Calculated properties

Calculations on the MgNa$_6$Sn$_2$(010) surface in C2/m (10.9 Å thick) with r²SCAN+SOC yield a density of states within about 0.2 eV of the Fermi level of 0.170 states/eV per atom.
With HISS, we obtain for Zr2Ni4GaSb in P-3m1 a density of states within about 0.4 eV of the Fermi level of 0.356 states/eV per atom.
With DFT-LDA, we obtain for Sn substituting for Al in Ni2AlO4 in I41/amd (1 in 4) a density of states within about 0.4 eV of the Fermi level of 0.595 states/eV per atom, a spin polarisation near the Fermi level of 51.56 %, a net spin moment of the cell of 12.93 μB and a largest spin moment on one atom of 1.234 μB.
Calculations on the (11-20) surface of RbBiF6 in R-3 (7.8 Å film) with r2SCAN meta-GGA yield a mean distance to the nearest neighbour of 2.115 Å, a distance between the film's outermost nuclei of 7.040 Å and a shortest distance between two atoms of 1.990 Å.
With PET-OMat-S (machine-learned potential), we obtain for the F$_6$InMnV(11$\bar{2}$0) surface in P312 (5.5 Å thick) a surface energy of 0.29 J/m².
With r2SCAN meta-GGA, we obtain for the (11-20) surface of WTiSi2C4 in P3m1 (4.7 Å film) a mean distance to the nearest neighbour of 1.869 Å, a distance between the film's outermost nuclei of 3.400 Å and a shortest distance between two atoms of 1.773 Å.
With r2SCAN meta-GGA, we obtain for a neutral S-on-Cu antisite in Cu3PS4 in P-43m (32-atom cell) a density of states within about 0.4 eV of the Fermi level of 0.289 states/eV per atom.
Calculations on a P substitutional on S (PS) in MgSTe$_3$Zn$_3$ in Amm2 (1 in every 4 substituted) with DFT (PBEsol) yield a substitution energy of 1.45 eV.
Calculations on a neutral missing Nb atom (Va$_{Nb}$) (site 3 of 3) in N$_4$Nb$_3$V in P3m1 (32 atoms per supercell) with r2SCAN meta-GGA yield a density of states within about 0.4 eV of the Fermi level of 0.510 states/eV per atom.
Calculations on a La substitutional on Y (LaY) (14-fold site) in Ag$_5$AuY$_6$ in P2/m (1 in every 12 substituted) with r2SCAN meta-GGA yield a substitution energy of 0.28 eV.
Calculations on the (010) surface of SrAgCrTe3 in P21/m (6.3 Å film) with r²SCAN+rVV10 yield a net magnetic moment of 0.50 μB per atom.
With r2SCAN meta-GGA, we obtain for an Ag substitutional on In (AgIn) in In$_2$Pt$_9$Zn in P4/mmm (1 in every 4 substituted) a substitution energy of 1.93 eV.